crystal & symmetry & system & theory & electron affinity [eV] \\
\hline
YbBr$_{2}$(110) slab & Pbcn & thickness t = 10.1 Å & HSE06 & 2.50 \\
Ba$_{2}$CaB$_{2}$S$_{6}$(100) slab & C2/m & thickness t = 14.9 Å & r2SCAN & 2.03 \\
CsIBr$_{2}$(11$\bar{2}$0) slab & R$\bar{3}$m & thickness t = 12.8 Å & vdW-DF3-opt1 & 4.26 \\
YScCS(11$\bar{2}$0) slab & R3m & thickness t = 8.9 Å & HSE06 & 2.94 \\
Ba$_{2}$AuCuAs$_{2}$(11$\bar{2}$0) slab & P$\bar{6}$m2 & thickness t = 8.8 Å & r2SCAN & 2.61 \\
GaF$_{3}$(10$\bar{1}$0) slab & R$\bar{3}$c & thickness t = 5.8 Å & r2SCAN & 5.14 \\
MnTe$_{2}$S$_{6}$ & C2/m & 2D slab, 2-layer stack & LDA & 5.71 \\
WTiO$_{4}$ & - & slab model of the (110) surface, t$_{film}$ ≈ 7 Å, surface ∥ parent {100}_tet, Se replacing the outermost O & PBEsol & 5.05 \\